DFT results

Formula  Symmetry  Case  Theory  Remark  Principal ²⁹Si hyperfine value (smallest in size) [MHz]  Principal ²⁹Si hyperfine value (middle in size) [MHz]  Principal ²⁹Si hyperfine value (largest in size) [MHz]
3C-SiC  F-43m  Mn on Si's site, 3C polytype, charge -1, spin 2, about Cs symmetry, nucleus: Si with 4 C at 1.86 to 1.90 Å, 3.07 Å from the atom with the most spin, mean of 4 alike, the higher in isotropic coupling's size of 2 such  HSE  the isotropic part lacks core polarization  -7.40  -7.79  -9.40